Calculated properties

1. aqueous oxidation of the Si-H bond of Si(OH)-H on an edge of a ten-atom cage cut from silicon and capped with H, as on a (100) face (a cluster model of silicon) by peracetic acid, 3 more waters included explicitly, 1 mol dm⁻³ etchant, oxidation proceeds stepwise: r2SCAN-D4/SMD//B3LYP-D4 (remark: this method missed its lab check) activation free energy at 25 °C (largest rise from the reactants or any earlier minimum) 56.1 kJ mol⁻¹, decadic logarithm of the Eyring–Polanyi rate per bond in s⁻¹ at 25 °C with etchant at 1 mol dm⁻³ 3.0
2. the aqueous cleavage of the Si-H bond of Si-H at a corner of a ten-atom cage cut from silicon and capped with H, as on a (111) face (a cluster model of silicon) by HF2⁻, 3 further explicit waters, etchant at 1 mol/L, associative path: ωB97M-V/C-PCM//B3LYP-D4 (remark: this method missed its lab check) activation free energy at 25 °C (largest rise from the reactants or any earlier minimum) 128.1 kJ mol⁻¹, decadic logarithm of the Eyring–Polanyi rate per bond in s⁻¹ at 25 °C with etchant at 1 mol dm⁻³ -9.6
3. hydrolysis of the Si–Ge bond in the SiGe cluster model SiH(GeH3)(OH)-GeH3 by H2O in aqueous solution, direct mechanism in pure water, no adduct, 3 extra explicit H2O: ωB97M-V/C-PCM//B3LYP-D4 (remark: this method missed its lab check; ωB97M-V's barriers for Ge and SiGe are far above those from measured etch rates) activation free energy at 25 °C (largest rise from the reactants or any earlier minimum) 91.6 kJ mol⁻¹, log10 of the Eyring rate constant per bond (s⁻¹) in pure water at 25 °C -3.2
4. the aqueous cleavage of the Al-O bond of Al(OH)2(H2O)-OSi(OH)3 (a cluster model of a silicate of Al) by acetic acid, 3 further explicit waters, etchant at 1 mol/L, a path on which the metal first binds the new group: r2SCAN-D4/SMD//B3LYP-D4 (remark: this method missed its lab check; the metal has fewer neighbors than in many solids, so may react far more easily than its film; the metal may hold too few waters; ωB97M-V's barriers on metals are below measured ones; forms with a further bridge, which can be much lower, were left out) effective activation Gibbs energy at 25 °C (maximum rise above the lowest preceding minimum, reactants and off-path minima included) 38.7 kJ mol⁻¹, decadic logarithm of the Eyring–Polanyi rate per bond in s⁻¹ at 25 °C with etchant at 1 mol dm⁻³ 6.0
5. hydrolysis of the Si–O bond in the SiO2 cluster model Si(OH)3-OSi(OH)3 by H2O in aqueous solution, associative reaction in pure water with 4 more waters included explicitly: ωB97M-V/SMD//B3LYP-D4 (remark: this method missed its lab check) activation free energy at 25 °C (largest rise from the reactants or any earlier minimum) 78.0 kJ mol⁻¹, log10 of the Eyring rate constant per bond (s⁻¹) in pure water at 25 °C -0.9
6. hydrolysis of the Ga–N bond in the GaN cluster model Ga(OH)2(H2O)-NHGa(OH)2(H2O) by H2O in aqueous solution, pure-water hydrolysis, 3 explicit water molecules added: ωB97M-V/C-PCM//B3LYP-D4 (remark: this method missed its lab check; the metal has fewer neighbors than in many solids, so may react far more easily than its film; the metal may hold too few waters; ωB97M-V's barriers on metals are below measured ones; forms with a further bridge, which can be much lower, were left out) activation free energy at 25 °C (largest rise from the reactants or any earlier minimum) 45.4 kJ mol⁻¹, log10 of the Eyring rate constant per bond (s⁻¹) in pure water at 25 °C 4.8
7. hydrolytic cleavage of the Si-Si bond of Si(OH)F2-SiH3 in liquid water (cluster model for Si), associative reaction in pure water with 3 more waters included explicitly: PBE0-D3(BJ)/SMD//B3LYP-D4 (remark: this method missed its lab check) activation free energy at 25 °C (largest rise from the reactants or any earlier minimum) 90.3 kJ mol⁻¹, log10 of the Eyring rate constant per bond (s⁻¹) in pure water at 25 °C -3.0
8. H3PO4-induced gallium–oxygen bond cleavage in [Ga(OH)3–OSi(OH)3]⁻ (a molecular model of gallium silicate) in aqueous medium, plus 3 explicit H2O, etchant conc. 1 M, route beginning with attachment of the incoming group to the metal: r2SCAN-D4/SMD//B3LYP-D4 (remark: this method missed its lab check; the metal has fewer neighbors than in many solids, so may react far more easily than its film; the metal may hold too few waters; ωB97M-V's barriers on metals are below measured ones; forms with a further bridge, which can be much lower, were left out) activation free energy at 25 °C (largest rise from the reactants or any earlier minimum) 31.4 kJ mol⁻¹, decadic logarithm of the Eyring–Polanyi rate per bond in s⁻¹ at 25 °C with etchant at 1 mol dm⁻³ 7.3
9. aqueous cleavage of the Si-H bond of Si(SiH3)(CH3)(OH)-H (a cluster model of silicon with carbon) by OH⁻, 3 added explicit waters, c(etchant) = 1 mol/L, associative path instead of the lowest path located: ωB97M-V/C-PCM//B3LYP-D4 (remark: this method missed its lab check) activation free energy at 25 °C (largest rise from the reactants or any earlier minimum) 56.5 kJ mol⁻¹
10. aqueous GeH2(OH)-SGeH3 + HF reaction (Ge–S cleavage, GeS2 cluster model), 3 additional explicit H₂O, etchant at 1 mol L⁻¹, associative reaction path: r2SCAN-D4/SMD//B3LYP-D4 (remark: this method missed its lab check) activation free energy at 25 °C (largest rise from the reactants or any earlier minimum) 61.1 kJ mol⁻¹, decadic logarithm of the Eyring–Polanyi rate per bond in s⁻¹ at 25 °C with etchant at 1 mol dm⁻³ 2.1
11. reaction of H2O2 with Si(OH)2-Si in aqueous solution (Si-Si bond oxidation, (100)-like edge of a Si10 cage cluster capped with H), 3 more waters included explicitly, 1 mol dm⁻³ etchant, oxidation proceeds stepwise: LC-ωPBE-D3(BJ)/SMD//B3LYP-D4 (remark: this method missed its lab check) activation free energy at 25 °C (largest rise from the reactants or any earlier minimum) 98.5 kJ mol⁻¹, decadic logarithm of the Eyring–Polanyi rate per bond in s⁻¹ at 25 °C with etchant at 1 mol dm⁻³ -4.5
12. Si-Si cleavage reaction between F⁻(aq) and the Si(OH)2F-SiH3 cluster model of silicon, 3 additional explicit H₂O, etchant at 1 mol L⁻¹, associative reaction path: r2SCAN-D4/SMD//B3LYP-D4 (remark: this method missed its lab check) activation free energy at 25 °C (largest rise from the reactants or any earlier minimum) 51.1 kJ mol⁻¹, decadic logarithm of the Eyring–Polanyi rate per bond in s⁻¹ at 25 °C with etchant at 1 mol dm⁻³ 3.8